Simulation summary

Nb6PtSb [Pm-3] / DFT-r2SCAN / bulk modulus B 184 GPa